First-principles data

r²SCAN predicts that Ho5Tm3Ir2Al2 (F-43m) has a formation energy of -0.64 eV per atom.

r²SCAN predicts that Lu4ScN5 (I4/m, tetragonal) has a density of 10.39 g/cm³, an energy above competing phases of 17 meV/atom and a cohesive energy of 6.56 eV/atom.

r²SCAN gives the (012) LaBi2Cu3O3S3 surface (Pmmn, orthorhombic) a surface energy of 0.59 J/m².

r²SCAN gives the (100) CoNbO4 surface (I4_1md, tetragonal) (non-spin-polarized) an ionization potential of 6.82 eV.

r²SCAN+rVV10 predicts that Rb2LiNbTe4 (Fddd, orthorhombic) has a net magnetic moment of 0.00 μB per atom.

r²SCAN+rVV10 gives Sc2TeSe2 (Fdd2, orthorhombic) a volume of 25.7 Å³ per atom.

r²SCAN predicts that PbCl2-type barium difluoride has a net magnetic moment of 0.00 μB per atom.

G0W0 with the Bethe-Salpeter equation (from r²SCAN) predicts that Cs(H2S)(SeH) (Cm, monoclinic) has a computed optical gap by G0W0 and the Bethe-Salpeter equation of 4.37 eV, an energy of the lowest direct exciton by G0W0 and the Bethe-Salpeter equation of 4.39 eV and a computed binding energy of the exciton that the optical gap counts of 1.17 eV.

DD-r²SCANH with spin-orbit coupling gives Lu2CdSe4 (Imma, orthorhombic) an excess of the least direct gap over the band gap by DD-r2SCANH of 0.00 eV.

r²SCAN gives La3O4 (P-3m1, trigonal) a bulk modulus of 91 GPa.

HSE gives Cs2MgSiS4 (Fddd, orthorhombic) a formation energy of -1.36 eV per atom.

r²SCANh gives Sr16Sn7PoO32 (P2/m, monoclinic) a formation energy of -2.57 eV per atom.

HSE gives CaNdGa3O7 (P2_1, monoclinic) a formation energy of -2.51 eV per atom.

r²SCAN gives NiNb4Se8 (P6_3/mmc, hexagonal) a volume of 20.4 Å³ per atom.

r²SCAN gives a (010)-oriented surface of Al4O2(BO4)(BO3) (Cmc2_1, orthorhombic) an ionization potential of 7.82 eV.

r²SCAN+rVV10 gives KTlLa2Se4 (R-3m, rhombohedral) a volume of 31.8 Å³ per atom.

revTPSS gives Ta3Pt (P4/nmm, tetragonal) a volume of 17.0 Å³ per atom.

r²SCAN predicts that a dilute O dopant in Sc8Hf2N9 (P-1, triclinic) has a heat of solution of O on N's site of -6.46 eV, a heat of solution of O on N's site at saturation of 0.55 eV and a change of volume by one atom of O on N's site of -0.7 Å³.

r²SCAN+rVV10 gives NdCoSi (I4_1md, tetragonal) (remark: 4f moments left out) a net magnetic moment of 0.00 μB per atom.

r²SCAN predicts that an interstitial hydrogen atom in Y5Mg24 (I-43m, cubic) has a change of the cell's net moment with one H atom added of -0.18 μB.

r²SCAN gives Na3Cd2SbO6 (Fddd, orthorhombic) a density of 5.68 g/cm³, an energy above competing phases of -35 meV/atom and a cohesive energy of 3.75 eV/atom.

r²SCAN gives Ti2Sn2N (R-3m, rhombohedral) a volume of 16.6 Å³ per atom.

r²SCAN predicts that manganese mononitride (P-4m2, tetragonal) has a volume of 9.5 Å³ per atom.

GGA-PBEsol gives the (13-4) surface of HfMo7N12 (Cm) a surface energy of 1.94 J/m².

r²SCAN gives LaMgIn (P-62m, hexagonal) a density of 5.36 g/cm³, an energy above competing phases of -48 meV/atom, a cohesive energy of 3.22 eV/atom and a states at Fermi level of 0.14 per eV per atom.

r²SCAN gives Ag2ZrO3 (C2/m) a volume of 15.2 Å³ per atom.

r²SCAN+rVV10 predicts that the (111) Li10RhIrPd8In12 surface (F-43m, cubic) has a surface energy of 1.04 J/m².

r²SCAN+rVV10 gives La2AsN (R-3m, rhombohedral) a density of 6.51 g/cm³, an energy above competing phases of 164 meV/atom, a cohesive energy of 5.63 eV/atom and a states at Fermi level of 0.07 per eV per atom.

r²SCAN predicts that the (331) zinc tungsten oxide surface (F-43m, cubic) has a surface energy of 0.44 J/m².

r²SCAN gives Ir2PbSn3Ge2 (P2_1/c, monoclinic) a computed band gap of 0.00 eV.

r²SCAN gives LiCa2Mg2AlN4 (P-1, triclinic) a density of 2.93 g/cm³, an energy above competing phases of 17 meV/atom and a cohesive energy of 4.28 eV/atom.

r²SCAN gives TbMo2SbO9 (C2/c) a density of 5.02 g/cm³ and an energy above competing phases of -13 meV/atom.